First-principles data

r²SCAN gives BaAs2O6 (space group C2/c, No. 15) a static k value of 10.
r²SCAN predicts that ordered Ga0.75Al0.25N (space group Pm, No. 6) has a static k value of 9.
r²SCAN gives InNbTeO5(TeO3) (space group Pca21, No. 29) a static k value of 36.
r²SCAN and HSE06 predicts that Ag2CuP4O12 (space group C2/c) has a static k value of 8.
r²SCAN and HSE06 predicts that Cs4K2CuSi2O8 (space group P42/mnm, No. 136) has a static k value of 8.
r²SCAN predicts that Bi4V2O11 (space group Cm, No. 8) has a static k value of 25. When Bi4V2O11 (phase not stated) is measured, the static permittivity is 63 (made by combustion synthesis).
r²SCAN+U and HSE06 predicts that Mn(PO4)F (space group P-1, No. 2) has a static k value of 11.
r²SCAN+U and HSE06 predicts that Y2Be2FeSi2O10 (space group P21/c) has a static k value of 10.
r²SCAN and r²SCAN+rVV10 gives InAlP2Se8 (space group P222) a static k value of 7.
r²SCAN predicts that CaB3O5(OH) (space group Pna21, No. 33) has a static k value of 7.
r²SCAN+U and HSE06 gives VAs2O7 (space group P21, No. 4) a static k value of 13.
r²SCAN gives Rb2GeSi3O9 (space group P63/m, No. 176) a static k value of 7.
r²SCAN and r²SCAN+rVV10 gives ScOBr (space group Pmmn, No. 59) a static k value of 9.
r²SCAN gives SrAg2GeSeS3 (space group P1, No. 1) a static k value of 14.
r²SCAN and r²SCAN+rVV10 gives Cu2C4N2H3SCl (space group P-1) a static k value of 10.
r²SCAN and r²SCAN+rVV10 gives PtCr2O8 (space group C2/m, No. 12) a static k value of 9.